Computed values

orthorhombic YF3 (Pnma), neutral F vacancy / DFT (r2SCAN) / energy to create a vacancy of the most electronegative constituent 6.82 eV / vacancy-induced change in total magnetic moment 1 μB
MnCo8 (I4/mmm, tetragonal), point defect v_{Co}⁰ / DFT (r2SCAN) / energy to create a vacancy of the most electronegative constituent 1.77 eV / vacancy-induced change in total magnetic moment -1.3 μB
Fe3Co7 (C2/m), neutral Co vacancy / DFT (r2SCAN) / energy to create a vacancy of the most electronegative constituent 1.82 eV / vacancy-induced change in total magnetic moment -1.81 μB
arsenopyrite-type rhodium diantimonide, point defect v_{Sb}⁰ / r2SCAN+rVV10 / energy to create a vacancy of the most electronegative constituent 3.21 eV / vacancy-induced change in total magnetic moment 0.00 μB
Ti6C5 (C2/m), neutral C vacancy / DFT (r2SCAN) / energy to create a vacancy of the most electronegative constituent 1.88 eV / vacancy-induced change in total magnetic moment 0.00 μB
hexagonal antiperovskite Ba3SbN (P63/mmc, hexagonal), point defect v_{N}⁰ / DFT (r2SCAN) / energy to create a vacancy of the most electronegative constituent 2.78 eV / vacancy-induced change in total magnetic moment 0.00 μB
α-Zr5Si4, point defect v_{Si}⁰ / DFT (r2SCAN) / energy to create a vacancy of the most electronegative constituent 3.41 eV / vacancy-induced change in total magnetic moment 0.00 μB
TiTaC2 (P4/mmm, tetragonal), point defect v_{C}⁰ / DFT (r2SCAN) / energy to create a vacancy of the most electronegative constituent 0.66 eV / vacancy-induced change in total magnetic moment 0.00 μB
Ga2Si2O7 (P21/c), neutral O vacancy / DFT (r2SCAN) / energy to create a vacancy of the most electronegative constituent 4.98 eV / vacancy-induced change in total magnetic moment 0.00 μB
CoNi3Si4 (Pm, monoclinic), point defect v_{Si}⁰ / DFT (r2SCAN) / energy to create a vacancy of the most electronegative constituent 2.34 eV / vacancy-induced change in total magnetic moment 0.00 μB
YTa2N4 (Cmcm, orthorhombic), point defect v_{N}⁰ / DFT (r2SCAN) / energy to create a vacancy of the most electronegative constituent 3.28 eV / vacancy-induced change in total magnetic moment 0.00 μB